Simulation summary

We ran harmonic transition-state theory on rev-vdW-DF2 on the Langmuir–Hinshelwood reaction of Ta(NH)Cl* with H* yielding Ta(NH)* and HCl* on N-terminated epsilon-TaN(101̄1) (remark: this method missed its lab check on barriers; freeing the products takes more than this barrier; probably too high; only an estimate, as no saddle converged; a reactant or product has no intact minimum) and found that its log10 of the forward rate constant in s⁻¹ (200 °C, per site at unit coverages) is -18.5, its log10 of the forward rate constant in s⁻¹ (300 °C, per site at unit coverages) is -12.8 and its log10 of the forward rate constant in s⁻¹ (400 °C, per site at unit coverages) is -8.9. When the bond scission of adsorbed CoF₂ that gives CoF* and F* on cobalt (0001) is calculated with harmonic transition-state theory on rev-vdW-DF2 (remark: this method missed its lab check on barriers), the log10 of the forward rate constant in s⁻¹ (200 °C) is 8.9, the log10 of the forward rate constant in s⁻¹ (300 °C) is 9.7, the log10 of the forward rate constant in s⁻¹ (400 °C) is 10.3 and the log10 of the backward rate constant in s⁻¹ (300 °C, per site at unit coverages) is 8.9. We ran harmonic transition-state theory on r²SCAN+rVV10//rev-vdW-DF2 on the bond scission of adsorbed MoO₂I that gives MoO₂* and I* on molybdenum (110) (remark: the same calculation in rev-vdW-DF2 missed its lab check on barriers; a bond is so stretched that an adsorbate may be little more than its pieces) and found that its log10 of the forward rate constant in s⁻¹ (200 °C) is 10.9, its log10 of the forward rate constant in s⁻¹ (300 °C) is 11.1 and its log10 of the forward rate constant in s⁻¹ (400 °C) is 11.3. When the dissociation of SiI₂OC(CH₃)(CHC(CH₃)(O))* into acac* and SiI₂* on Ru/Si-terminated RuSi(110) (CsCl structure) (acac: acetylacetonate) is calculated with harmonic transition-state theory on r²SCAN+rVV10//rev-vdW-DF2 (remark: the same calculation in rev-vdW-DF2 missed its lab check on barriers), the log10 of the forward rate constant in s⁻¹ (200 °C) is -0.8, the log10 of the forward rate constant in s⁻¹ (300 °C) is 1.5, the log10 of the forward rate constant in s⁻¹ (400 °C) is 3.1 and the log10 of the backward rate constant in s⁻¹ (300 °C, per site at unit coverages) is 9.6. We ran harmonic transition-state theory on r²SCAN+rVV10//rev-vdW-DF2 on the bond scission of adsorbed NH₂N that gives NHN* and H* on copper (111) (remark: the same calculation in rev-vdW-DF2 missed its lab check on barriers) and found that its log10 of the forward rate constant in s⁻¹ (200 °C) is 1.3, its log10 of the forward rate constant in s⁻¹ (300 °C) is 3.3, its log10 of the forward rate constant in s⁻¹ (400 °C) is 4.7 and its log10 of the backward rate constant in s⁻¹ (300 °C, per site at unit coverages) is 5.8. We ran harmonic transition-state theory on rev-vdW-DF2 on the reaction chd* → cyclo[CH2CHCHCHCHCH]* + H* on Si-terminated Mo3Si(110) (chd: 1,3-cyclohexadiene) (remark: this method missed its lab check on barriers) and found that its log10 of the forward rate constant in s⁻¹ (200 °C) is 6.5, its log10 of the forward rate constant in s⁻¹ (300 °C) is 7.6, its log10 of the forward rate constant in s⁻¹ (400 °C) is 8.4, its log10 of the backward rate constant in s⁻¹ (300 °C, per site at unit coverages) is 8.1 and its log10 of the reaction probability per collision from the gas (300 °C) is 0.0. When the decomposition H₂O* → OH* + H* over Ni-terminated δ-Ni₂Si(100), indexed with b < a < c is calculated with harmonic transition-state theory on r²SCAN+rVV10//rev-vdW-DF2 (remark: the same calculation in rev-vdW-DF2 missed its lab check on barriers), the log10 of the forward rate constant in s⁻¹ (200 °C) is 1.7, the log10 of the forward rate constant in s⁻¹ (300 °C) is 3.5, the log10 of the forward rate constant in s⁻¹ (400 °C) is 4.7, the log10 of the backward rate constant in s⁻¹ (300 °C, per site at unit coverages) is 0.9 and the log10 of the reaction probability per collision from the gas (300 °C) is -4.7. When the bond scission of adsorbed Ru(CH₂CHCH₂)₂ that gives Ru(CH₂CHCH₂)(CH₂CHCH)* and H* on ruthenium (0001) is calculated with harmonic transition-state theory on RPBE//rev-vdW-DF2 (remark: the barrier may be far too high, as the path may not begin at the reactant's lowest pose), the log10 of the forward rate constant in s⁻¹ (200 °C) is 12.1, the log10 of the forward rate constant in s⁻¹ (300 °C) is 12.3, the log10 of the forward rate constant in s⁻¹ (400 °C) is 12.5 and the log10 of the backward rate constant in s⁻¹ (300 °C, per site at unit coverages) is 6.8. When SiF₃CH₃* dissociation to CH₃* + SiF₃* on Si-terminated MoSi₂(112) (tetragonal phase) is calculated with harmonic transition-state theory on RPBE//rev-vdW-DF2 (remark: the reactant is unbound in this method, so this means little), the log10 of the forward rate constant in s⁻¹ (200 °C) is -7.4, the log10 of the forward rate constant in s⁻¹ (300 °C) is -4.1 and the log10 of the forward rate constant in s⁻¹ (400 °C) is -1.7. When the reaction Pt(MeCp)* → Pt(cyclo[C(CH2)CHCHCHCH])* + H* on Si-terminated PtSi(011) (axes b < a < c) is calculated with harmonic transition-state theory on RPBE//rev-vdW-DF2, the log10 of the forward rate constant in s⁻¹ (200 °C) is 6.9, the log10 of the forward rate constant in s⁻¹ (300 °C) is 7.9, the log10 of the forward rate constant in s⁻¹ (400 °C) is 8.5 and the log10 of the backward rate constant in s⁻¹ (300 °C, per site at unit coverages) is 1.1. When the reaction IrCp(CO)2* → Ir(cyclo[CCHCHCHCH])(CO)2* + H* on Ir(111) is calculated with harmonic transition-state theory on optB88-vdW//rev-vdW-DF2 (remark: the same calculation in rev-vdW-DF2 missed its lab check on barriers), the log10 of the forward rate constant in s⁻¹ (200 °C) is 5.9, the log10 of the forward rate constant in s⁻¹ (300 °C) is 7.2, the log10 of the forward rate constant in s⁻¹ (400 °C) is 8.2, the log10 of the backward rate constant in s⁻¹ (300 °C, per site at unit coverages) is 3.3 and the log10 of the reaction probability per collision from the gas (300 °C) is 0.0. When the reaction O2* → 2 O* on Ni(111) is calculated with harmonic transition-state theory on RPBE//rev-vdW-DF2 (remark: it probably has a faster way to split), the log10 of the forward rate constant in s⁻¹ (200 °C) is 12.0, the log10 of the forward rate constant in s⁻¹ (300 °C) is 12.1, the log10 of the forward rate constant in s⁻¹ (400 °C) is 12.2, the log10 of the backward rate constant in s⁻¹ (300 °C, per site at unit coverages) is -14.0 and the log10 of the reaction probability per collision from the gas (300 °C) is 0.0. We ran harmonic transition-state theory on RPBE//rev-vdW-DF2 on the reaction between Al(CH₃)₂Cl and Co(tmeda)Cl₂ giving Al(CH₃)₂Cl₂ and Co(tmeda)Cl on the Al/Co-terminated (110) facet of CoAl (all species adsorbed) (tmeda: tetramethylethylenediamine) (remark: may include the slab's own magnetism; close to its periodic image, so may depend on the cell's size; only an estimate, as no saddle converged; further bonds break past the saddle) and found that its log10 of the forward rate constant in s⁻¹ (200 °C, per site at unit coverages) is -1.7, its log10 of the forward rate constant in s⁻¹ (300 °C, per site at unit coverages) is 0.5 and its log10 of the forward rate constant in s⁻¹ (400 °C, per site at unit coverages) is 2.0. When the cyclo[C(CH₂CH₃)CH₂CH₂CH₂CH₂](a) → cyclo[C(CH₂CH₃)CH₂CH₂CH₂CH](a) + H(a) step on a CoSi₂(111) slab with Si termination is calculated with harmonic transition-state theory on RPBE//rev-vdW-DF2, the log10 of the forward rate constant in s⁻¹ (200 °C) is 4.0, the log10 of the forward rate constant in s⁻¹ (300 °C) is 5.7, the log10 of the forward rate constant in s⁻¹ (400 °C) is 6.9 and the log10 of the backward rate constant in s⁻¹ (300 °C, per site at unit coverages) is 4.1. We ran harmonic transition-state theory on RPBE//rev-vdW-DF2 on the reaction Al(CH3)3Cl* → Al(CH3)2Cl* + CH3* on Al/Ni-terminated NiAl(110) and found that its log10 of the forward rate constant in s⁻¹ (200 °C) is 12.0, its log10 of the forward rate constant in s⁻¹ (300 °C) is 12.3, its log10 of the forward rate constant in s⁻¹ (400 °C) is 12.5 and its log10 of the backward rate constant in s⁻¹ (300 °C, per site at unit coverages) is 10.7. We ran harmonic transition-state theory on RPBE//rev-vdW-DF2 on the reaction Al(C2H5)2I* → Al(C2H5)I* + C2H5* on Al-terminated θ-CuAl2(001) and found that its log10 of the forward rate constant in s⁻¹ (200 °C) is 7.0, its log10 of the forward rate constant in s⁻¹ (300 °C) is 7.9, its log10 of the forward rate constant in s⁻¹ (400 °C) is 8.4, its log10 of the backward rate constant in s⁻¹ (300 °C, per site at unit coverages) is 5.4 and its log10 of the reaction probability per collision from the gas (300 °C) is -5.4. We ran harmonic transition-state theory on rev-vdW-DF2 on the reaction C2H2* + O* → CHC* + OH* on W(110) (remark: this method missed its lab check on barriers) and found that its log10 of the forward rate constant in s⁻¹ (200 °C, per site at unit coverages) is -5.7, its log10 of the forward rate constant in s⁻¹ (300 °C, per site at unit coverages) is -2.4, its log10 of the forward rate constant in s⁻¹ (400 °C, per site at unit coverages) is -0.1 and its log10 of the backward rate constant in s⁻¹ (300 °C, per site at unit coverages) is 8.6. We ran harmonic transition-state theory on optB88-vdW//rev-vdW-DF2 on the reaction C2* → 2 C* on Al/Sc-terminated Al3Sc(111) precovered with 13.8 Al per nm² (1.16 nm² cell) (remark: the same calculation in rev-vdW-DF2 missed its lab check on clean surfaces' barriers) and found that its log10 of the forward rate constant in s⁻¹ (200 °C) is 9.9, its log10 of the forward rate constant in s⁻¹ (300 °C) is 10.4, its log10 of the forward rate constant in s⁻¹ (400 °C) is 10.9 and its log10 of the backward rate constant in s⁻¹ (300 °C, per site at unit coverages) is 0.8. When the reaction Si2H6* → 2 SiH3* on Si-terminated MnP-type RhSi(011) (axes b < a < c) is calculated with harmonic transition-state theory on rev-vdW-DF2 (remark: this method missed its lab check on barriers; the barrier may be far too high, as the path may not begin at the reactant's lowest pose; only an estimate, as no saddle converged), the log10 of the forward rate constant in s⁻¹ (200 °C) is 8.3, the log10 of the forward rate constant in s⁻¹ (300 °C) is 9.4, the log10 of the forward rate constant in s⁻¹ (400 °C) is 10.2, the log10 of the backward rate constant in s⁻¹ (300 °C, per site at unit coverages) is -3.6 and the log10 of the reaction probability per collision from the gas (300 °C) is -0.5. When CH₃CH₂CH₂CH₃(ads) → CH₃CH₂CH₂CH₂(ads) + H(ads) on CoSi(100) with mixed Co/Si termination is calculated with harmonic transition-state theory on RPBE//rev-vdW-DF2 (remark: the barrier may be too low, as DFT didn't follow the whole path; the reactant is unbound in this method, so this means little), the log10 of the forward rate constant in s⁻¹ (200 °C) is 3.6, the log10 of the forward rate constant in s⁻¹ (300 °C) is 5.1 and the log10 of the forward rate constant in s⁻¹ (400 °C) is 6.1. When the reaction Al(hfac)(CH3)* → Al(hfac)* + CH3* on Rh(211) (hfac: hexafluoroacetylacetonate) is calculated with harmonic transition-state theory on RPBE//rev-vdW-DF2, the log10 of the forward rate constant in s⁻¹ (200 °C) is 12.6, the log10 of the forward rate constant in s⁻¹ (300 °C) is 12.6, the log10 of the forward rate constant in s⁻¹ (400 °C) is 12.7 and the log10 of the backward rate constant in s⁻¹ (300 °C, per site at unit coverages) is 7.6. We ran harmonic transition-state theory on RPBE//rev-vdW-DF2 on the reaction Mo(N(CH3)2)(NH2)* → Mo(N(CH3)2)* + NH2* on Mo/N-terminated β-Mo2N(001) and found that its log10 of the forward rate constant in s⁻¹ (200 °C) is 1.2, its log10 of the forward rate constant in s⁻¹ (300 °C) is 3.2, its log10 of the forward rate constant in s⁻¹ (400 °C) is 4.7 and its log10 of the backward rate constant in s⁻¹ (300 °C, per site at unit coverages) is 11.2. When N loss from TiNBr* to give TiBr* and N* on N/Ti-terminated TiN(100) is calculated with harmonic transition-state theory on r²SCAN+rVV10//rev-vdW-DF2 (remark: the same calculation in rev-vdW-DF2 missed its lab check on barriers; the saddle has no imaginary mode on a rigid slab), the log10 of the forward rate constant in s⁻¹ (200 °C) is -22.9, the log10 of the forward rate constant in s⁻¹ (300 °C) is -16.8, the log10 of the forward rate constant in s⁻¹ (400 °C) is -12.5 and the log10 of the backward rate constant in s⁻¹ (300 °C, per site at unit coverages) is 10.6. When IrF* dissociation into Ir* + F* over Si-terminated IrSi(011) (axis order b < a < c) is calculated with harmonic transition-state theory on rev-vdW-DF2 (remark: this method missed its lab check on barriers; the saddle has no imaginary mode on a rigid slab; an earlier saddle may be higher), the log10 of the forward rate constant in s⁻¹ (200 °C) is 6.4, the log10 of the forward rate constant in s⁻¹ (300 °C) is 7.3, the log10 of the forward rate constant in s⁻¹ (400 °C) is 8.0 and the log10 of the backward rate constant in s⁻¹ (300 °C, per site at unit coverages) is -1.2.